According to r²SCAN, Pd4Ag3Ga (#139) has an occupation n_4d per Pd atom of 9.4, a Pd 4d-band center vs. E_F (occupied states) of -2.51 eV, an occupation n_4d per Ag atom of 9.8, an Ag 4d-band center vs. E_F (occupied states) of -4.45 eV, an occupation n_4s per Ga atom of 1.3 and a Ga 4s-band center vs. E_F (occupied states) of -6.77 eV.